{"compound": "Ba2Y2Ag2S2TeSe3", "space_group": "Cm", "method": "HSE06 hybrid DFT", "remark": "doubtful: it includes the strain energy of another functional's geometry", "ΔE_mix vs. Cmcm BaYAgSSe2 and Cmcm BaYAgSTe2 [meV/atom]": 2.997}